## cristobalite-type aluminum orthophosphate (I-4), ε_biax = -1% in the (001) plane
PET-OMat-S (machine-learned potential) results
energy relative to the unstrained cell: 0.427 meV/atom
mean in-plane stress, positive in tension: -0.435 GPa

## YAlF6 (Fm-3m), ε_biax = -1.5% in the (001) plane
HSE06 hybrid DFT results
volume: 15 Å³ per atom

## PtPd2 (P-3m1), ε_biax = +3% in the (0001) plane
DFT (PBEsol) results
remark: without LO-TO splitting
highest zone-center phonon: 208 cm⁻¹

## PdNiGe (P4/nmm)
AM05 results
density of states within about 0.2 eV of the Fermi level: 0.165 states/eV per atom

## ordered HgS0.5Se0.25Te0.25 (Cm)
MACE-MPA-0 (machine-learned potential) results
lowest optical phonon at the zone centre (negative if imaginary): 19.22 cm⁻¹

## LuNbGe4 (Amm2)
rev-vdW-DF2 results
computed band gap: 0.0 eV

## Sr2Fe2OSe2F2 (I4/mmm), at 12 GPa
PBEsol+DMFT results
largest lasting moment of a d shell in the paramagnet: 3.763 μB
largest instantaneous moment of a d shell: 3.797 μB

## Cu2HgPbS4 (I-42m), at 2 GPa
r2SCAN meta-GGA results
lowest optical phonon at the zone centre (negative if imaginary): 42.68 cm⁻¹

## In3Ga4SbAs6 (Cm)
PET-OMat-S (machine-learned potential) results
volume: 27 Å³ per atom

## Cs2I2S5O (Cm)
HSE06 hybrid DFT results
electron effective mass: 0.44 electron masses

## MnFe2Rh (I4/mmm)
r2SCAN meta-GGA results
remark: doubtful: it relaxed to a cell whose proportions differ from the given one's by over 8%
formation energy: 0.0 eV per atom

## GaAs (gallium monoarsenide) (P6_3/mmc)
r2SCAN meta-GGA results
density of states within about 0.2 eV of the Fermi level: 0.387 states/eV per atom
Drude plasma energy (mean over directions): 6.785 eV
Drude plasma energy (in the basal plane): 6.729 eV
Drude plasma energy (along c): 6.896 eV
resistivity times mean free path, ρλ (mean over directions): 11.01 10⁻¹⁶ Ω m²
resistivity times mean free path, ρλ (in the basal plane): 10.82 10⁻¹⁶ Ω m²

## Rb2PdSe2 (Immm)
r2SCAN+rVV10 results
computed band gap: 1.1 eV

## H4CrO2Br2 (C2/m)
DFT (PBEsol) results
formation energy: -1.0 eV per atom

## Tl2MgSiS4 (I-42m)
vdW-DF-C09 results
volume: 23 Å³ per atom

## ordered YCuTe1.5S0.5 (Cm)
HSE06 hybrid DFT results
volume: 26 Å³ per atom

## ordered Sr1.5Ca0.5Mg (P4/mmm), same cell size and shape as Ba3CaMg2
DFT-LDA results
density of states within about 0.2 eV of the Fermi level: 1.074 states/eV per atom

## CaVZnF6 (P312)
PBEsol+DMFT results
largest lasting moment of a d shell in the paramagnet: 2.995 μB
largest instantaneous moment of a d shell: 3.020 μB

## Ba2CaS3 (P-3m1)
mBEEF results
computed band gap: 2.9 eV

## Y2InCu3O6 (C2/m)
SOGGA results
remark: doubtful
hole mass (harmonic mean over directions): 2.647 m_e

## SrNi2In3 (P6/mmm)
PBEsol+DMFT results
largest lasting moment of a d shell in the paramagnet: 0.082 μB
largest instantaneous moment of a d shell: 0.934 μB
mass enhancement of the quasiparticles: 1.222

## CeHCl2 (P6_3/mmc)
rVV10 results
remark: without LO-TO splitting
highest zone-center phonon: 1109 cm⁻¹

## HgPb3Se3Te (R3m), at 2 GPa
HSE06 hybrid DFT results
computed smallest direct gap: 0.744 eV

## Cs2Na3LiF6 (C2)
HSE06+BSE results
binding energy of the lowest direct exciton: 1.685 eV
energy of the lowest bright exciton: 6.439 eV
refractive index at 589 nm with excitons: 1.513